DFT results

At the DFT (r2SCAN) level, orthorhombic Ba3 H1 N2 O2 P1 (space group Pnma, orthorhombic) shows a volume of 17.3 Å³ per atom.
According to r2SCAN+rVV10, trigonal Pt2 Re1 (space group P-3m1, trigonal) has a density of 21.50 g/cm³, an energy above competing phases of 99 meV/atom, a cohesive energy of 6.82 eV/atom and a states at Fermi level of 0.88 per eV per atom.
At the r2SCAN+rVV10 level, cubic Au1 Co2 Se4 (space group Fd-3m, cubic) shows a bulk modulus of 108 GPa.
At the DFT (r2SCAN) level, trigonal Cs1 Hf6 N12 Zr3 (space group P-31m, trigonal) shows a volume of 17.9 Å³ per atom.
At the hybrid DFT (HSE06) level, triclinic Cs7 In1 Se16 Zn12 (space group P1, triclinic) shows a computed least direct gap of 3.15 eV.
At the DFT (r2SCAN) level, the (0001) rhombohedral Bi1 Na2 Nb1 O6 surface (space group R-3, rhombohedral) shows a surface energy of 0.40 J/m².
At the DFT (r2SCAN) level, monoclinic Ca1 Li2 Mg10 N12 Sr3 Y2 (space group C2/m, monoclinic) shows an electronic permittivity by r2SCAN of 5.50.
According to DFT (r2SCAN), monoclinic Co3 Ir5 (space group C2/c, monoclinic) has a largest atomic moment of 2.07 μB, a magnetisation of 0.83 T, a size of the spin polarisation at Fermi level of 12 % and a lead of parallel spins over the best other order of 28 meV per magnetic atom.
According to G0W0 from r2SCAN, InBrCl2 (space group Fddd) has a computed band gap by G0W0 of 5.22 eV.
According to DFT (r2SCAN), the (010) orthorhombic Cd1 Li2 S4 Si1 surface (space group Pmn2<sub>1</sub>, orthorhombic) has a surface energy of 0.27 J/m².
At the DFT (r2SCAN) level, tetragonal As2 Ba1 Co8 Ge3 Mn3 (space group P4/nmm, tetragonal) (remark: the magnetic order is undecided) shows a magnetic moment of 0.95 μB per atom.
According to DFT (r2SCAN), ZnSiN2 (space group Pca21) has a shear modulus of 128 GPa and a Young's modulus of 321 GPa.
According to DFT (r2SCAN), the (012) orthorhombic C1 K1 N1 S1 surface (space group Pbcm, orthorhombic) has a surface energy of 0.17 J/m².
At the r2SCAN+U level, triclinic Ba5 Fe5 In2 O48 S12 (space group P-1, triclinic) (remark: the magnetic order is undecided) shows a largest atomic moment of 3.50 μB, a magnetisation of 0.05 T and a lead of parallel spins over the best other order of 0.0 meV per magnetic atom.
According to DFT (r2SCAN), Sc3TiC2 (space group P-3m1) (remark: the magnetic order is undecided) has a largest atomic moment of 0.49 μB, a magnetisation of 0.00 T, a size of the spin polarisation at Fermi level of 0.00 % and a lead of parallel spins over the best other order of -2 meV per magnetic atom.
According to r2SCANh, tetragonal Al7 Au1 Cu16 In8 S32 (space group P-4, tetragonal) has a formation energy of -0.78 eV per atom.
According to hybrid DFT (HSE06), monoclinic Ga2 Te3 (space group Cc, monoclinic) has a volume of 32.2 Å³ per atom.
According to hybrid DFT (HSE06), tetragonal Be1 Ca1 F4 (space group I4<sub>1</sub>/amd, tetragonal) has a computed band gap of 10.37 eV.
According to DFT (r2SCAN), tetragonal N3 O3 Ra1 Ti4 (space group I4/mmm, tetragonal) has a volume of 11.9 Å³ per atom.
According to r2SCAN+rVV10, the (111) tetragonal Co1 Ga3 surface (space group P4<sub>2</sub>/mnm, tetragonal) (no spin) has a work function of 4.35 eV.
At the DFT (r2SCAN) level, orthorhombic Mg1 O8 Pt2 Zn3 (space group Cmm2, orthorhombic) shows a density of 7.89 g/cm³, an energy above competing phases of 22 meV/atom and a cohesive energy of 4.29 eV/atom.
According to DFT (r2SCAN), monoclinic Nb2 Ni3 Pd3 (space group P2<sub>1</sub>/m, monoclinic) has a shear modulus of 88 GPa and a Young's modulus of 233 GPa.
According to DFT (r2SCAN), rhombohedral In3 Pt5 (space group R3m, rhombohedral) has a bulk modulus of 143 GPa.
According to DFT (r2SCAN), trigonal H3 Mo3 N1 (space group P-3m1, trigonal) has a volume of 8.8 Å³ per atom.
According to DFT (r2SCAN), BeTiN2 (space group P63mc) has a density of 3.97 g/cm³, an energy above competing phases of 84 meV/atom and a cohesive energy of 5.93 eV/atom.
At the DFT (r2SCAN) level, Lu2Th(CN2)5 (space group Pmmm) shows a magnetic moment of 0.00 μB per atom.
According to DFT (r2SCAN), monoclinic Ba2 In1 Rh2 (space group C2/c, monoclinic) has a shear modulus of 19 GPa and a Young's modulus of 52 GPa.
At the r2SCAN+rVV10 level, monoclinic V<sub>2</sub>O<sub>5</sub>·3H<sub>2</sub>O (space group C2, monoclinic) shows a volume of 11.2 Å³ per atom.
At the DFT (r2SCAN) level, monoclinic Ba8 O48 Ta14 Tc1 W1 (space group C2, monoclinic) (remark: the magnetic order is undecided) shows a largest atomic moment of 1.72 μB.
According to DFT (r2SCAN), LuWO4Cl (space group P-1) has a magnetic moment of 0.00 μB per atom.
According to DFT (r2SCAN), tetragonal K1 Mg1 P1 (space group P4/nmm, tetragonal) has a bulk modulus of 33 GPa.
According to r2SCAN+rVV10, orthorhombic Al1 Cd2 Li1 Te4 (space group Pmn2<sub>1</sub>, orthorhombic) has a density of 4.98 g/cm³, an energy above competing phases of 1 meV/atom and a cohesive energy of 2.93 eV/atom.